Calculated properties

At the AM05 level, hexagonal Sn6Mn6Hf (10-11) (space group P6/mmm) (film 12.2 angstroms in thickness) shows a mean density of states in a window of roughly ±0.2 eV centred on EF of 0.575 states/eV per atom, an electron spin polarization in an energy window around EF of 0.30 % and a maximum site-projected spin moment of 2.944 μ_B.
At the rMS-RPBEl level, monoclinic SnIn5Se6 (space group Cm) (middle impurity pair) shows a mean density of states in a window of roughly ±0.4 eV centred on EF of 0.093 states/eV per atom.
At the DFT (PBEsol) level, Hg replacing Al (site 3 of 3) in rhombohedral Al5NiCo2 (space group R-3m) (20% Hg-doped) shows a mean density of states in a window of roughly ±0.4 eV centred on EF of 0.821 states/eV per atom, an electron spin polarization in an energy window around EF of -45.65 %, a total magnetization of the cell of 3.13 μ_B and a maximum site-projected spin moment of 1.302 μ_B.
According to SCAN, Sb substituting for Si in ZrSiS (space group P4/nmm) (1 in 8) (remark: doubtful: it includes the strain energy of another functional's geometry) has a substitution energy of 1.29 eV.
According to HSE06 hybrid DFT, Ga replacing Zn (4-fold site) in hexagonal Zn3LaN3 (space group P63/mmc) (on 1 of 18 sublattice sites) has a computed widest DOS gap near the Fermi level EF of 1.245 eV, a computed gap between the highest occupied and lowest unoccupied levels of 0.000 eV and a maximum site-projected spin moment of 0.102 μ_B.
According to PBEsol+DMFT, tetragonal NiCuZr4 (space group I422) has a computed band gap of 0.00 eV.
At the DFT (PBEsol) level, O replacing N (next to 3 Hf and 3 Zr) in rhombohedral ordered Hf0.375Zr0.5Ti0.125N (space group R-3m) (on 1 of 16 sublattice sites) shows a substitution energy of -1.16 eV.
According to r2SCAN+D4, hcp Ca (0001) (film 16.0 angstroms in thickness) (remark: doubtful: it includes the strain energy of another functional's geometry) has a specific surface energy of 0.52 J/m2.
At the PET-OMat-S (machine-learned potential) level, cubic ordered GaP0.25Sb0.75 (space group P-43m) shows a compression modulus of 50 GPa.
According to HSE06 hybrid DFT, MgCd3Zn2Te2S4 (space group Cm) has a ΔEf of -0.81 eV atom⁻¹.
At the r2SCAN meta-GGA level, monoclinic ZnGePAs (010) (space group Cc) (film 15.7 angstroms in thickness) shows a specific surface energy of 0.79 J/m2.
According to HSE06 hybrid DFT, orthorhombic perovskite OsNaO3 (100) (film 10.7 angstroms in thickness) (remark: doubtful: it includes the strain energy of another functional's geometry) has a specific surface energy of 0.91 J/m2.
At the DFT (PBEsol) level, Sn replacing Ga (10-fold site) in rhombohedral Ga4Ir2Sc (space group R-3m) (on 1 of 16 sublattice sites) shows a substitution energy of 0.52 eV.
At the r2SCAN meta-GGA level, orthorhombic ScGe (space group Pnma) shows a cell parameter a of 7.484 Å, a cell length b of 3.750 Å, a c of 5.427 Å, a density of 5.128 g/cm3, an average nearest-neighbor distance of 2.664 Å and a shortest interatomic distance of 2.575 Å.
According to r2SCAN-L, the neutral W self-interstitial in rhombohedral W2HfC2 (space group R-3m) (pure-element reservoirs, 35-atom supercell) (remark: doubtful: it includes the strain energy of another functional's geometry) has an E_form of 7.14 eV.
According to SevenNet-0 (machine-learned potential), BaSb2Ga2O7 (space group R32) has a ΔEf of -1.90 eV atom⁻¹.
According to TM, CoPdO2 delafossite has a mean density of states in a window of roughly ±0.4 eV centred on EF of 0.215 states/eV per atom.
At the rVV10 level, monoclinic TaZrHfTe4Se2 (space group Cm) shows a mean density of states in a window of roughly ±0.4 eV centred on EF of 0.437 states/eV per atom and an enthalpy of mixing ΔH_mix from the Cm end members HfZrTaTe6 and HfZrTaSe6 of 0.745 meV atom⁻¹.
According to DFT (PBEsol), tetragonal ZnFeTi4 (space group P4/mmm) has a mean density of states in a window of roughly ±0.4 eV centred on EF of 0.833 states/eV per atom.
According to vdW-DF2, the (11-20) surface of InAlPSb (space group P3m1) (6.4 Å film) (remark: doubtful: it includes the strain energy of another functional's geometry) has a specific surface energy of 0.52 J/m2.
According to DD-r2SCANH, Co replacing In in cubic In2Si2O7 (space group Fd-3m) (on 1 of 8 sublattice sites) (remark: doubtful: the run may have ended in a false, metastable or unconverged electronic or spin state) has a computed widest DOS gap near the Fermi level EF of 2.516 eV, a computed gap between the highest occupied and lowest unoccupied levels of 1.249 eV, a total magnetization of the cell of 2 μ_B and a maximum site-projected spin moment of 2.062 μ_B.
At the PBEsol+U level, Mn replacing Ta in orthorhombic Ta2O5 (space group Cmmm) (on 1 of 12 sublattice sites) shows a total magnetization of the cell of 2 μ_B and a maximum site-projected spin moment of 2.741 μ_B.
At the r2SCAN meta-GGA level, a neutral Cu-on-Ag antisite in Ag2CuVTe4 (space group P-42m) (32-atom cell) shows a mean outward relaxation of the nearest neighbours around the defect of -0.158 Å and a largest displacement magnitude among host-lattice atoms of 0.179 Å.
At the r2SCAN+SOC level, a neutral Ti-on-Hf antisite (next to 2 C and 4 N) in tetragonal ordered Hf1.5Ti0.5CN (space group P4/mmm) (32-atom supercell) shows a mean density of states in a window of roughly ±0.4 eV centred on EF of 0.283 states/eV per atom.
At the MACE-MPA-0 (machine-learned potential) level, hexagonal Sn3Ru2Ti3 (space group P-62m) shows an elastic constant C44 of 49.53 GPa, a Poisson's ratio (Voigt–Reuss–Hill average) of 0.319, a polycrystalline longitudinal sound velocity of 4.867 km/s, a transverse elastic wave velocity in the polycrystal of 2.509 km/s and an elastic Debye temperature θD of 320.8 K.
According to rVV10, monoclinic BiTeSe4 (space group P2/m) has a lowest zone-center optical phonon frequency (negative if imaginary) of 42.07 cm^-1.
At the PBE0-1/3+SOC level, P substituting for Sb in Ga7As5Sb2 (space group Imm2) (1 in 4) shows a computed widest DOS gap near the Fermi level EF of 1.951 eV and a computed gap between the highest occupied and lowest unoccupied levels of 1.951 eV.
At the DFT (PBEsol) level, hexagonal Mn3Ge (0001) (space group P63/mmc) (film 4.1 angstroms in thickness) shows an average nearest-neighbor distance of 2.356 Å, a distance between the top and bottom atomic planes of the slab of 2.543 Å and a shortest interatomic distance of 2.283 Å.
At the r2SCAN meta-GGA level, tetragonal Cs3H2F (110) (space group I4/mmm) (film 12.2 angstroms in thickness) shows a VBM depth below vacuum of 3.21 eV.
According to rVV10, P replacing S (site 3 of 5) in trigonal PtSn4S10 (space group P-3m1) (on 1 of 30 sublattice sites) has a total magnetization of the cell of 1 μ_B and a maximum site-projected spin moment of 0.355 μ_B.
At the optPBE-vdW level, a neutral vacancy on the Co sublattice (9-fold site) in hexagonal Co12Hf2Si7 (space group P-6) (42-atom supercell) (remark: doubtful: the moment doesn't fit the electron count, so bands are partly filled on this k-mesh) shows a total magnetization of the cell of 1.238 μ_B and a maximum site-projected spin moment of 0.233 μ_B.
According to HSE06 hybrid DFT, monoclinic ordered Hg0.5Zn0.5S0.75Se0.25 (space group Cm) has a computed widest DOS gap near the Fermi level EF of 1.376 eV and a computed gap between the highest occupied and lowest unoccupied levels of 1.376 eV.